First-principles data

DD-PBE0 on HSE06 geometries predicts that Al-site Mg next to a H interstitial in wurtzite AlN (#186) (charge state -1, total spin 1/2, point group approx. Cs) (remark: this charge is never the stable one) has a net spin on all the Al atoms of 0.08 electrons, a net spin on all the H atoms of 0.53 electrons, a net spin on all the Mg atoms of 0.00 electrons and a net spin on all the N atoms of 0.40 electrons.